Calculated properties

1. SrIn2O4 [P21/m]: HSE06 theoretical energy gap 3.66 eV; vs experimental value: SrIn2O4 (tunnel structure, Pnma): band gap = 3.6 eV
2. ordered Ga0.625Sc0.375N [P3m1], fixed Ga5Al3N8 cell: GW (G₀W₀@r2SCAN) theoretical energy gap 4.16 eV
3. TaRh5 [Cmmm]: LDA theoretical energy gap 0.00 eV
4. MgZn2SbAs [C2/m]: PBEsol theoretical energy gap 0.00 eV